Computed values

bare (111)-oriented copper surface, Cl atom (bonded to Hf, and to Cu of the surface) of intact adsorbed HfCp2Cl2, surface concentration Γ = 1.14 nm⁻²; r2SCAN on r2SCAN+rVV10 geometries; Cl Bader charge (ground state): -0.65 e; atoms-in-molecules (AIM) charge on Cl with the core vacancy present and its charge counted: -0.04 e; change in adsorbate Bader electron population from the ground state to the core-hole state (overestimates electron transfer): 0.47
monoclinic HfO₂, Hf-site Au, charge state +1; r2SCAN meta-GGA; O QTAIM charge (single atom, 2.0 Å from the defect centre, lower-valued of 2 site types there): -1.14 e; mean Bader charge on the 3 O atoms in the higher-valued of 2 groups at 2.0 Å from the defect centre: -1.04 e; q_Bader(O) averaged over 2 atoms 2.1 Å from the defect center: -1.14 e; Bader charge on a single O atom at 2.8 Å from the defect centre: -1.29 e; Bader charge on a single Hf atom at 3.2 Å from the defect centre: 2.65 e; q_Bader(Hf) averaged over 3 atoms 3.4 Å from the defect center: 2.65 e